Computed values

We ran Boltzmann equation in r2SCAN+U, with Mg's mass set to 139 on rhombohedral MgNi$_4$O$_8$ (space group R$\bar{3}$m) (temperature: 300, mass of: Mg, mass: 139.0) (remark: without scattering by spins) and found that its lattice thermal conductivity along the b axis at 300 K (BTE, r2SCAN+U) with the atomic mass of one element modified is 24.86 W/(m K) and its κ$_{ph}$ ∥ c (300 K, phonon BTE, r2SCAN+U, mass of one atomic species changed) is 8.09 W/(m K).